Formula	Space group	Case	Functional	Remark	Result
SiCl(CH3)3 + HCOOH → SiCl(CH3)2(OCHO) + CH4 (gas-phase protonolysis)	-	-	transition-state theory with Eckart tunneling on PBE0-D3(BJ)//ωB97X-D3(BJ)	the same calculation in ωB97M-V missed its lab check on rates	log10 k_HPL at 100 °C (k in cm³/molecule/s) -35.2; log10 k_HPL at 200 °C (k in cm³/molecule/s) -31.0; log10 k_HPL at 300 °C (k in cm³/molecule/s) -28.2; log10 k_HPL at 400 °C (k in cm³/molecule/s) -26.3
AlN(10-10), with one NH2 on each top Al and one H on each top N	-	reaction N-H* + AlMe3 → N-AlMe2* + CH4 (first ligand exchange), 0.93 nm² cell	rev-vdW-DF2//r2SCAN+rVV10	not checked against measurements	adsorption energy before reaction (negative if bound) -1.24 eV; reaction energy for the lowest-energy site found, between separated reactants and separated products -2.35 eV
hydrolytic cleavage of the scandium–nitrogen bond of the ScN model compound Sc(OH)2(H2O)-NHSc(OH)2(H2O) by H3O⁺ in aqueous acid	-	3 further explicit waters, etchant at 1 mol/L, hydrolysis	LC-ωPBE-D3(BJ)/SMD//B3LYP-D4	this method missed its lab check; the metal has fewer neighbors than in many solids, so may react far more easily than its film; the metal may hold too few waters; ωB97M-V's barriers on metals are below measured ones; forms with a further bridge, which can be much lower, were left out	ΔG‡ at 25 °C (maximum rise in G from the reactants or any prior minimum) 60.0 kJ mol⁻¹; log₁₀(k_TST/s⁻¹) per bond (25 °C, [etchant] = 1 M) 2.3
Si(100)-(2×1), with one H on each dimer atom	-	reaction Si-H* + SiCl4 → Si-Cl* + SiHCl3, 1.18 nm² cell, gas at 10 Pa	transition-state theory on HSE06-D3(BJ)//r2SCAN+rVV10	r2SCAN+rVV10 missed its lab check on sticking probabilities	Arrhenius activation energy at 250 °C, relative to the adsorbed state 1.55 eV; log10 of the first-order rate constant for reaction of the adsorbed species, in s⁻¹, at 250 °C -2.9; log10 of the reverse rate constant in s⁻¹ at 250 °C -4.0; log10 of the reactive sticking probability at 250 °C -15.2
Si0.5Ge0.5(100)-(2×1), with one H on each dimer atom	-	F atom (in CF2; bonded to C; one of 2 alike) of reacted CF2 (inserted into a surface Ge-Si bond), coverage 0.82 per nm²	HSE06 ΔSCF on r2SCAN+rVV10 geometries	not checked against measurements; one random arrangement of the alloy; other products may be lower	ΔEB(F 1s) relative to C-bonded F in CF2 gas -4.81 eV
reaction 17 NiSi(s) + Ni(CH2CHCH2)Cp(g) → 9 Ni2Si(s) + 8 SiC(s) + 5 H2(g)	-	-	r2SCAN+rVV10//rev-vdW-DF2	this method missed its lab check, putting depositions too far uphill	reaction energy from total electronic energies -4.73 eV; Gibbs reaction energy at 200 °C, all gases at 1 bar each -7.48 eV; Gibbs reaction energy at 300 °C, all gases at 1 bar each -7.86 eV; Gibbs reaction energy at 400 °C, all gases at 1 bar each -8.22 eV
α-quartz SiO2	P3221	Al on Si's site next to interstitial H, charge -1, spin 1/2, about C1 symmetry, nucleus: O with 2 Si at 1.60 to 1.63 Å, 2.41 Å from the atom with the most spin	HSE06	this charge is never the stable one	¹⁷O isotropic hyperfine coupling constant -13.7 MHz; oxygen-17 anisotropic hyperfine constant b, defined by A∥ = a + 2b -3.93 MHz; e²qQ/h for ¹⁷O -5.45 MHz; quadrupolar asymmetry parameter ηQ 0.18; net spin within the atom's Voronoi cell 0.021 electrons; s-projected spin magnetization within the atom's PAW sphere 0.002 electrons
C	Fd-3m	Rh on C's site, charge +1, no free-carrier scattering, 1e20 defects/cm³	HSE06 (partly with r2SCAN force constants) + T-matrix and Boltzmann transport	the same calculation in r2SCAN missed its lab check on dopants that give free carriers; from a small supercell, whose images affect the defect strongly	relative reduction in κph (300 K) 77 %; defect-induced thermal resistivity at 300 K 1.3 m K/kW